Simulation summary

Compound, Case, Theory, Remark, Result
non-crystalline InGaZnO4, "O atom (of a hydroxyl; neighbours Zn at 1.98 Å (which has 4 O), In at 2.20 Å (6 O), In at 2.46 Å (6 O); H at 0.980 Å; 0.98 Å from the defect) at interstitial H (charge +1; as a hydroxyl; nearest metals Zn at 2.4 Å, In at 2.7 Å, In at 2.9 Å, Zn at 2.9 Å and In at 2.9 Å), 1 eV smearing, energy calibration from the experimental ZnO peak position", r2SCAN with half a core hole, not checked against measurements; a learned potential made the glass; includes a lasting rearrangement of the glass, peak cross-section of the O K-edge absorption (1st of 2 peaks) 1.44 Mb; peak cross-section of the O K-edge absorption (2nd of 2 peaks) 0.46 Mb
amorphous In-Ga-O with In:Ga = 3:1, "O atom (neighbours Ga at 1.90 Å (which has 4 O), In at 2.13 Å (6 O), In at 2.13 Å (5 O), In at 2.49 Å (6 O)), quenched sample no. 2, free of defects, convolved with a 1 eV broadening function, energies calibrated on the observed peak of ZnO", r2SCAN with a full core hole, not checked against measurements; a learned potential made the glass, peak cross-section of the O K-edge absorption (1st of 2 peaks) 1.21 Mb; peak cross-section of the O K-edge absorption (2nd of 2 peaks) 0.97 Mb
amorphous In-Zn-O with In:Zn = 1:3, "O atom (neighbours Zn at 2.04 Å (which has 4 O), Zn at 2.04 Å (5 O), In at 2.14 Å (6 O), In at 2.16 Å (6 O)), quenched sample no. 3, free of defects, convolved with a 1 eV broadening function, energies calibrated on the observed peak of ZnO", r2SCAN with half a core hole, not checked against measurements; a learned potential made the glass, peak cross-section of the O K-edge absorption (the only peak) 1.22 Mb
amorphous In-Ga-O with In:Ga = 1:1, "O atom (neighbours Ga at 1.82 Å (which has 4 O), In at 2.08 Å (5 O), In at 2.15 Å (6 O)), quenched sample no. 1, free of defects, convolved with a 1 eV broadening function, energies calibrated on the observed peak of ZnO", r2SCAN with a full core hole, not checked against measurements; a learned potential made the glass, peak cross-section of the O K-edge absorption (1st of 4 peaks) 1.04 Mb; peak cross-section of the O K-edge absorption (2nd of 4 peaks) 0.84 Mb; peak cross-section of the O K-edge absorption (3rd of 4 peaks) 0.53 Mb; peak cross-section of the O K-edge absorption (4th of 4 peaks) 0.42 Mb
amorphous Ga2O3, "O atom (of a hydroxyl; neighbours Ga at 1.85 Å (which has 4 O), Ga at 1.94 Å (5 O); H at 1.008 Å; 1.01 Å from the defect) at interstitial H (charge +1; as a hydroxyl; nearest metals Ga at 2.2 Å, Ga at 2.3 Å, Ga at 2.6 Å, Ga at 2.9 Å and Ga at 2.9 Å), 1 eV broadening, energy scale calibrated to ZnO's measured peak", r2SCAN with a full core hole, not checked against measurements; a learned potential made the glass; includes a lasting rearrangement of the glass, peak cross-section of the O K-edge absorption (the only peak) 1.38 Mb
amorphous In-Ga-Zn oxide (In:Ga:Zn = 3:1:2), "O atom (of a hydroxyl; neighbours Zn at 2.01 Å (which has 5 O), Zn at 2.04 Å (4 O), Zn at 2.08 Å (5 O); H at 1.007 Å; 1.01 Å from the defect) at interstitial H (charge +1; as a hydroxyl; nearest metals Zn at 2.3 Å, Zn at 2.3 Å, Zn at 2.5 Å, In at 2.6 Å and In at 2.7 Å), 1 eV broadening, energy scale calibrated to ZnO's measured peak", r2SCAN with half a core hole, not checked against measurements; a learned potential made the glass, peak cross-section of the O K-edge absorption (the only peak) 1.43 Mb
"amorphous mixed oxide of indium, gallium and zinc in the atomic proportions 1:3:6", "O atom (neighbours Zn at 1.92 Å (which has 4 O), Zn at 1.94 Å (5 O), In at 2.08 Å (5 O)), quenched sample no. 2, free of defects, convolved with a 1 eV broadening function, energies calibrated on the observed peak of ZnO", r2SCAN with a full core hole, not checked against measurements; a learned potential made the glass, peak cross-section of the O K-edge absorption (1st of 2 peaks) 1.10 Mb; peak cross-section of the O K-edge absorption (2nd of 2 peaks) 0.43 Mb
amorphous In-Ga-Zn oxide (In:Ga:Zn = 2:1:1), "O atom (neighbours Ga at 1.88 Å (which has 4 O), Ga at 2.02 Å (5 O), In at 2.15 Å (6 O), In at 2.40 Å (6 O); 2.6 Å from the defect) at an O vacancy (charge +2; the missing O was bonded to 2 Ga and 1 Zn; nearest metals Zn at 2.0 Å, Ga at 2.2 Å, Ga at 2.3 Å, Ga at 2.5 Å and Ga at 3.3 Å), 1 eV broadening, energy scale calibrated to ZnO's measured peak", r2SCAN with half a core hole, not checked against measurements; a learned potential made the glass, peak cross-section of the O K-edge absorption (1st of 3 peaks) 1.08 Mb; peak cross-section of the O K-edge absorption (2nd of 3 peaks) 0.99 Mb; peak cross-section of the O K-edge absorption (3rd of 3 peaks) 0.49 Mb
"amorphous mixed oxide of indium, gallium and zinc in the atomic proportions 1:3:2", "O atom (neighbours Ga at 1.85 Å (which has 4 O), Ga at 1.93 Å (4 O), Ga at 2.05 Å (5 O)), quenched sample no. 2, free of defects, convolved with a 1 eV broadening function, energies calibrated on the observed peak of ZnO", LAK with a full core hole on r2SCAN geometries, not checked against measurements; a learned potential made the glass, peak cross-section of the O K-edge absorption (1st of 2 peaks) 1.36 Mb; peak cross-section of the O K-edge absorption (2nd of 2 peaks) 1.00 Mb
"amorphous mixed oxide of indium, gallium and zinc in the atomic proportions 1:1:2", "O atom (neighbours Ga at 1.88 Å (which has 4 O), In at 2.06 Å (5 O), In at 2.19 Å (6 O)), quenched sample no. 2, free of defects, convolved with a 1 eV broadening function, energies calibrated on the observed peak of ZnO", LAK with a full core hole on r2SCAN geometries, not checked against measurements; a learned potential made the glass, peak cross-section of the O K-edge absorption (1st of 2 peaks) 1.14 Mb; peak cross-section of the O K-edge absorption (2nd of 2 peaks) 0.78 Mb
"amorphous mixed oxide of indium, gallium and zinc in the atomic proportions 1:2:1", "O atom (neighbours Ga at 1.89 Å (which has 4 O), In at 2.22 Å (5 O), In at 2.23 Å (5 O), In at 2.44 Å (6 O); 1.75 Å from the defect) at an O vacancy (charge +2; the missing O was bonded to 2 In and 1 Ga; nearest metals Ga at 2.0 Å, In at 2.0 Å, In at 2.9 Å, In at 3.4 Å and Ga at 3.5 Å), 1 eV smearing, energy calibration from the experimental ZnO peak position", LAK with a full core hole on r2SCAN geometries, not checked against measurements; a learned potential made the glass; includes a lasting rearrangement of the glass, peak cross-section of the O K-edge absorption (1st of 3 peaks) 1.35 Mb; peak cross-section of the O K-edge absorption (2nd of 3 peaks) 0.58 Mb; peak cross-section of the O K-edge absorption (3rd of 3 peaks) 0.50 Mb
amorphous In-Ga-Zn oxide (In:Ga:Zn = 5:1:3), "O atom (neighbours Zn at 1.88 Å (which has 4 O), Zn at 1.91 Å (4 O), In at 2.07 Å (5 O); 3.73 Å from the defect) at an O vacancy (charge 0; the missing O was bonded to 3 In; nearest metals In at 2.0 Å, Zn at 2.2 Å, In at 2.4 Å, In at 2.5 Å and In at 2.9 Å), 1 eV broadening, energy scale calibrated to ZnO's measured peak", r2SCAN with a full core hole, not checked against measurements; a learned potential made the glass; the structure isn't a minimum in HSE06; it may ionize in a larger cell, peak cross-section of the O K-edge absorption (1st of 3 peaks) 1.03 Mb; peak cross-section of the O K-edge absorption (2nd of 3 peaks) 0.60 Mb; peak cross-section of the O K-edge absorption (3rd of 3 peaks) 0.36 Mb
"amorphous mixed oxide of indium, gallium and zinc in the atomic proportions 10:1:1", "O atom (neighbours In at 2.09 Å (which has 5 O), In at 2.16 Å (6 O), In at 2.19 Å (6 O), In at 2.38 Å (5 O)), quenched sample no. 4, free of defects, convolved with a 1 eV broadening function, energies calibrated on the observed peak of ZnO", r2SCAN with a full core hole, not checked against measurements; a learned potential made the glass, peak cross-section of the O K-edge absorption (1st of 2 peaks) 1.51 Mb; peak cross-section of the O K-edge absorption (2nd of 2 peaks) 0.65 Mb
"amorphous mixed oxide of indium, gallium and zinc in the atomic proportions 5:1:6", "O atom (neighbours Zn at 1.94 Å (which has 3 O), In at 2.09 Å (6 O), In at 2.16 Å (6 O); 3.1 Å from the defect) at an O vacancy (charge 0; the missing O was bonded to 1 In, 1 Ga and 1 Zn; nearest metals Zn at 1.5 Å, Ga at 1.7 Å, In at 2.7 Å, Zn at 3.2 Å and Zn at 3.4 Å), 1 eV smearing, energy calibration from the experimental ZnO peak position", LAK with a full core hole on r2SCAN geometries, not checked against measurements; a learned potential made the glass; it may ionize in a larger cell, peak cross-section of the O K-edge absorption (1st of 5 peaks) 0.70 Mb; peak cross-section of the O K-edge absorption (2nd of 5 peaks) 0.66 Mb; peak cross-section of the O K-edge absorption (3rd of 5 peaks) 0.84 Mb; peak cross-section of the O K-edge absorption (4th of 5 peaks) 0.83 Mb; peak cross-section of the O K-edge absorption (5th of 5 peaks) 0.35 Mb
"amorphous mixed oxide of indium, gallium and zinc in the atomic proportions 3:1:1", "O atom (neighbours Zn at 1.92 Å (which has 4 O), Zn at 1.94 Å (4 O), Zn at 1.96 Å (4 O), In at 2.17 Å (6 O); 2.98 Å from the defect) at an O vacancy (charge 0; the missing O was bonded to 2 In and 2 Zn; nearest metals In at 1.7 Å, Zn at 2.1 Å, In at 2.2 Å, Zn at 2.6 Å and Ga at 3.2 Å), 1 eV smearing, energy calibration from the experimental ZnO peak position", LAK with a full core hole on r2SCAN geometries, not checked against measurements; a learned potential made the glass, peak cross-section of the O K-edge absorption (1st of 2 peaks) 1.10 Mb; peak cross-section of the O K-edge absorption (2nd of 2 peaks) 0.41 Mb